First-principles data

crystal, symmetry, system, method, result
monoclinic intermetallic Fe2RuNi, No. 10, fixed Fe2CoNi cell, SCAN, electronic DOS in a window of about ±0.2 eV centered on the Fermi energy 0.889 states/eV per atom; mean Fermi speed 3.138 10⁵ m/s; near-EF spin polarization -10.43 %; maximum atom-resolved spin moment 2.758 Bohr magnetons
trigonal scandium copper gallium oxide ScCu2GaO4, No. 162, -, MACE-MPA-0 (machine-learned potential), compression modulus 132 GPa